Computed values

At the HISS level, a N_Si substituent at a Si dangling-bond site with three C back-bonds near the SiO₂/4H-SiC(112̄0) interface (0.8 Å into the 4H-SiC from interface 2) (remark: one site in one model; one charge is only metastable; the same calculation in HSE06 missed its lab check) shows a Fermi level above the 4H-SiC VBM at which charge states +2 and +1 have equal formation energy of -0.14 eV, a Fermi level above the 4H-SiC VBM at which charge states 0 and -1 have equal formation energy of 3.76 eV, a Fermi level above the 4H-SiC VBM at which charge states 0 and -2 have equal formation energy of 3.72 eV and a Fermi level above the 4H-SiC VBM at which charge states -1 and -2 have equal formation energy of 3.68 eV.